Simulation summary

Task: estimate the DD-r2SCANH with spin-orbit coupling result for PbLuAgF6 [#174].
Answer: calculated band gap E_g 7.03 eV